## α-PdCl2(110), top Pd atom (originally bonded to 4 Cl) carrying 2 NMe3, 1.55 nm² cell
r²SCAN+rVV10 results
remark: a state may be metastable
Bader charge of the Pd atom: 0.72 e
net Bader charge of all ligands: 0.49 e
displacement of the Pd atom away from the surface: 1.55 Å
shortest surface bond of the Pd atom: 2.34 Å
number of bonds still linking the Pd atom to the surface: 2

## 2H-MoSe<sub>2</sub>, point defect Pd<sub>Mo</sub>
r²SCAN+rVV10 results
Q<sub>Bader</sub>(Pd), q = -1: 0.13 e